Simulation summary

Compound & System & Method & Remark & Result \\
\hline
zinc-blende carborundum & beryllium substitutional on silicon (Be$_{Si}$), most favourable atomic arrangement for each defect charge & HSE06 hybrid DFT & the spin is unsure; not checked against measurements & relaxation volume in charge state 0 0.0 Å3; lowest (most negative or least positive) strain derivative of the formation energy among defect orientations, (001) biaxial tension, q = 0 -30 meV/%; largest (most positive or least negative) strain derivative of the formation energy among defect orientations, (001) biaxial tension, q = 0 16 meV/%; strain sensitivity of the defect formation energy under [110] uniaxial tensile stress, signed minimum over orientations (q = 0) -32 meV/%; dE_f/dε for uniaxial stress ∥ [110] (ε > 0 in tension, q = 0, max. over orientations) 8 meV/% \\
diamond cubic elemental silicon & carbon-vacancy complex (C$_{Si}$–V$_{Si}$), most favourable atomic arrangement for each defect charge & DD-r²SCAN & - & relaxation volume in charge state +1 with the Fermi level at the valence band maximum -23.5 Å3; ΔV$_{rel}$ (q = +1, E$_F$ = E$_C$) -26.2 Å3; strain derivative of the defect formation energy, dE_f/dε, for biaxial tension in the (001) plane, q = +1, E$_F$ at the VBM 184 meV/%; dE_f/dε for uniaxial stress ∥ [110] (ε > 0 in tension, q = +1, E$_F$ = E$_{VBM}$, min. over orientations) 10 meV/%; maximum strain derivative of the defect formation energy over orientations, uniaxial tension along [110], charge state +1, Fermi level at the VBM 162 meV/% \\